Computed values

* Na3Ac2NpTe6 (C2/m): r²SCAN+rVV10 Te 5s orbital occupancy per atom 1.7, mean energy of the filled tellurium 5s states measured from the valence band edge -10.19 eV, Te 5p orbital occupancy per atom 4.7, mean energy of the filled tellurium 5p states measured from the valence band edge -1.82 eV
* MgGaAlTe4 (I-4): r²SCAN+rVV10 Te 5p orbital occupancy per atom 4.5, mean energy of the filled tellurium 5p states measured from the valence band edge -1.93 eV
* β-NaFeO2-type MgSnN2: r²SCAN Sn 5s orbital occupancy per atom 1.0, mean energy of the filled tin 5s states measured from the valence band edge -7.99 eV, Sn 5p orbital occupancy per atom 1.2, mean energy of the filled tin 5p states measured from the valence band edge -3.04 eV, N 2p orbital occupancy per atom 4.6, mean energy of the filled nitrogen 2p states measured from the valence band edge -1.95 eV
* Ca2AlNbO6 (C2/m): r²SCAN Al 3p orbital occupancy per atom 0.7, mean energy of the filled aluminum 3p states measured from the valence band edge -3.94 eV, Nb 4d orbital occupancy per atom 2.6, mean energy of the filled niobium 4d states measured from the valence band edge -3.77 eV, O 2p orbital occupancy per atom 5.1, mean energy of the filled oxygen 2p states measured from the valence band edge -2.21 eV